Computed values

Formula; Symmetry; System; Functional; Remark; Spin-up minus spin-down electron count in the atom's Voronoi cell [electrons]
diamond cubic Si; Fd-3m; Sb on Si's site next to interstitial N, charge +1, spin 1/2, about Cs symmetry, nucleus: Si with 3 Si at 2.34 to 2.36 Å and 1 Sb at 2.66 Å, 5.89 Å from the atom with the most spin; r2SCAN on HSE06 geometries; sensitive to the k-mesh; 0.113